{"formula": "Gd0.25Y0.75NbO4", "sg": "C2/c", "case": "random alloy", "xc": "r2SCAN", "volume [Å³ per atom]": 12.4}
{"formula": "Ti4GeC3", "sg": "P6_3/mmc", "xc": "r2SCAN", "volume [Å³ per atom]": 11.7}
{"formula": "Gd1.75La0.25CuO4", "sg": "I4/mmm", "case": "statistically disordered mixed crystal", "xc": "r2SCAN", "volume [Å³ per atom]": 13.1}
{"formula": "CuC4NH3I", "sg": "P-1", "xc": "r²SCAN+rVV10", "volume [Å³ per atom]": 12.6}
{"formula": "CoCdCl4", "sg": "C2/m", "xc": "r²SCAN+U+rVV10", "volume [Å³ per atom]": 22.8}
{"formula": "YNb0.75Ta0.25O4", "sg": "C2/c", "case": "statistically disordered mixed crystal", "xc": "r2SCAN", "volume [Å³ per atom]": 12.3}
{"formula": "Mo0.103W0.897S2", "sg": "R3m", "case": "random alloy", "xc": "r²SCAN+rVV10", "volume [Å³ per atom]": 18.1}
{"formula": "Nb5Se2Sb2", "sg": "I4/m", "case": "statistically disordered mixed crystal", "xc": "r2SCAN", "volume [Å³ per atom]": 20.3}